HSE06+BSE gives Al1 F6 Na3 in I4/mmm (20 GPa) a binding energy E_b of the lowest-energy direct exciton of 1.784 eV, a lowest bright exciton energy of 6.756 eV and a BSE refractive index at 589 nm of 1.394. As measured, Al1 F6 Na3 (cryolite, monoclinic, P21/c) at ambient pressure has a refractive index of 1.3389 (at 589 nm).
WC predicts that F1 Na3 Te1 in Pm-3m has a m_h* (harmonic average over directions) of 0.791 m_0.
PBEsol gives Ba6SiGeO2 in P4/mmm a density of 5.347 g/cm^3, an average nearest-neighbour interatomic distance of 2.866 Å, a lattice parameter a of 5.296 Å, a unit cell dimension c of 10.59 Å and a mean distance d_avg of the 2 nearest atoms from the Ba site of 2.648 Å.
SevenNet-0 (machine-learned potential) gives Co1 Fe4 Sn2 in R-3m (3 GPa) a volume per atom of 13.7 Å³ per atom.
PBEsol predicts that Pd5 Ti3 in P4/mmm (under uniaxial strain of -2.4% in the [100] direction) has a volume per atom of 15.0 Å³ per atom.
PBEsol predicts that Ba1 Ca3 Te4 in Cmmm (remark: without LO-TO splitting) has a highest-frequency Γ mode without LO–TO splitting of 202 1/cm.
HSE06 predicts that Ba1 O3 Sr2 in C2/m has a density of 5.413 g/cm^3, an average nearest-neighbour interatomic distance of 2.595 Å, a lattice parameter a of 6.469 Å, a unit-cell edge length b of 11.21 Å, a unit cell dimension c of 6.470 Å and a conventional-cell β of 109.5 degrees.
WC gives Mg3Y3PtAgAl in P-6 (remark: doubtful) a density of electronic states g(E) within roughly 0.2 eV on either side of the Fermi level of 0.784 states/eV per atom.